Simulation summary

We ran DFT (r2SCAN) on CoAuSe2 (P21/m) and found that its Au NQCC (absolute value) is 527 MHz and its max. NQR freq. (Au) is 263 MHz.
We ran r2SCAN+rVV10 on C₁₈H₁₂AuS₁₂ (P1̄) and found that its principal component of the electric field gradient at the gold site is 19.1 ×10²¹ V/m², its quadrupole asymmetry parameter for gold is 0.69, its Au NQCC (absolute value) is 252 MHz and its max. NQR freq. (Au) is 136 MHz.
When AuPuF6 (P-1) is calculated with DFT (r2SCAN), the energy separation to the next valence band of the same spin is 0.73 eV.
We ran r2SCAN + SOC on Bi₄Ba₈O₁₇ (P1) (remark: The undoped crystal's own electrons and holes change the coefficient by 10 μV/K or more up to 10¹⁸ per cm³ at 900 K, and the second set's often at heavier doping and lower temperature too. Those values hang on the gap, and on giving electrons and holes the same relaxation time. r2SCAN usually makes a gap too narrow. HSE06 gives these bands a gap of 1.60 eV) and found that its undoped Seebeck coefficient at 900 K in the density-of-states scattering model is -4 μV K⁻¹.